Computed values

## the reaction Rh(hfac)(CO)2* → Rh(CO)2* + hfac* on Rh(111) precovered with 11.4 Al per nm², 1.57 nm² cell, hfac: hexafluoroacetylacetonate
RPBE//rev-vdW-DF2 results
remark: the layer has a lower arrangement that the search missed; the surface itself rearranges; the search may have missed a lower arrangement of the layer
energy of the transition state relative to the gas-phase reactant: -2.87 eV

## Mo(CH2CHCHCH2)3(ads) → Mo(CH2CHCHCH2)2(CH2CHCCH2)(ads) + H(ads) on Mo(110) at an O precoverage of 11.4 nm⁻², slab area 1.75 × 10⁻¹⁴ cm² per cell
optB88-vdW//rev-vdW-DF2 results
remark: the same calculation in rev-vdW-DF2 missed its lab check on clean surfaces' barriers; the layer has a lower arrangement that the search missed; the barrier may be far too high, as the path may not begin at the reactant's lowest pose; the layer rearranges into a higher form than its reference, and a lower one may exist; any barrier to entering the layer is left out
energy of the transition state relative to the gas-phase reactant: -0.67 eV

## reaction Cu(dmap)2* → Cu(dmap)* + dmap* on Al-terminated θ-CuAl2(001) precovered with 2.7 CH3CH(CH2)CH3 per nm², 1.83 nm² cell, dmap: 1-dimethylamino-2-propoxide
optB88-vdW//rev-vdW-DF2 results
remark: the same calculation in rev-vdW-DF2 missed its lab check on clean surfaces' barriers; the surface itself rearranges; the layer rearranges into a higher form than its reference, and a lower one may exist; the search may have missed a lower arrangement of the layer; any barrier to entering the layer is left out
energy of the transition state relative to the gas-phase reactant: -4.53 eV

## O2 dissociation (O2* → 2 O*) on Ir(111) with 1.2 preadsorbed Cp ligands per nm², slab area 1.61 × 10⁻¹⁴ cm² per cell
r2SCAN+rVV10//rev-vdW-DF2 results
remark: the same calculation in rev-vdW-DF2 missed its lab check on clean surfaces' barriers; any barrier to entering the layer is left out
energy of the transition state relative to the gas-phase reactant: -1.37 eV